Calculated properties

- Hf2ZrZnN (hafnium zirconium zinc nitride) (Cmcm): r2SCAN ρ 10.59 g cm⁻³, decomposition energy ΔEd (compound minus competing phases) 3 meV per atom, atomisation energy per atom 5.92 eV per atom, DOS at the Fermi level 0.68 per eV per atom
- InAl3N4 (indium aluminum nitride) (Cm): r2SCAN κL along a at 300 K (BTE, r2SCAN) 70.09 W m-1 K-1, r2SCAN lattice thermal conductivity κL in the b direction at 300 K from the phonon Boltzmann equation 109.17 W m-1 K-1, lattice thermal conductivity along [001] at 300 K obtained by solving the BTE with r2SCAN force constants 77.32 W m-1 K-1, thermal-conductivity-weighted median phonon mean free path at 300 K from r2SCAN BTE calculations 329.3 nm, κL (avg., isotopically pure, 300 K, r2SCAN-BTE) 85.71 W m-1 K-1, proportion of heat-carrying phonon scattering due to four-phonon interactions in an r2SCAN BTE calculation at 300 K 2.7 %
- RuP (ruthenium phosphide) (P21/c): r2SCAN average volume per atom 13.4 A^3/atom
- SnGeSe2 (Pmc21): r²SCAN+rVV10 average volume per atom 25.3 A^3/atom
- LaAl3(BO3)4 (R32): r²SCAN+U four-phonon contribution to the total scattering rate of heat-carrying phonons at 600 K (BTE, r2SCAN+U) 14.8 %
- Cs3KS4 (cesium potassium sulfide) (Pmm2): HSE06 computed direct gap Eg^dir 2.89 eV
- Mg2HgF6 (magnesium mercury fluoride) (P-31m): G₀W₀@r²SCAN (with r²SCAN's spin-orbit coupling added) computed direct bandgap Eg,dir (G0W0 with SOC) 7.68 eV, smallest vertical gap minus band gap by single-shot GW including spin-orbit effects 0.73 eV
- Rb2GeS3 (C2/m): r²SCAN+rVV10 K0 20 GPa
- CaIn2P2 (calcium indium phosphide) (P63/mmc): strained cells' levels (r²SCAN, without spin-orbit coupling) conduction-band deformation potential 2.9 eV
- intermetallic Sr3Ir (Cmcm): r2SCAN spin polarization of the current (negative for minority spin) 0.00 %, smallest unscreened plasma frequency for any polarisation direction 2.11 eV, ωp (maximum over directions) 2.92 eV, ρ × λ 30.3 10⁻¹⁶ Ω m², product of bulk resistivity and mean free path along the most favourable axis 23.5 10⁻¹⁶ Ω m², ρ × λ (worst-case axis) 44.0 10⁻¹⁶ Ω m²
- CaLa2TiO6 (calcium lanthanum titanium oxide) (P21/c): derived from first-order quasi-harmonic phonons in HSE06 (with r²SCAN's k-mesh correction) thermal expansion mismatch (HSE06 mean αL at 300 K vs. 17 × 10⁻⁶/K) 7.93 ppm/K
- intermetallic Ca3AgSn3 (C2/m): r2SCAN magnetic moment per atom 0.00 Bohr magnetons per atom
- intermetallic Ta3Al (Pm-3n), (310) slab: r2SCAN surface energy σ 2.48 J/m²
- LaYIn6 (P4/mmm), (111) surface: r2SCAN surface energy σ 0.84 J/m²
- Y5Ga3 (P63/mcm): r2SCAN ρ 5.12 g cm⁻³, decomposition energy ΔEd (compound minus competing phases) 30 meV per atom, atomisation energy per atom 4.22 eV per atom, DOS at the Fermi level 0.89 per eV per atom
- SrCa(O2)2 (C2): r²SCAN's bands fitted to HSE06's (with spin-orbit coupling) HSE06+SOC band gap of the bands used 5.12 eV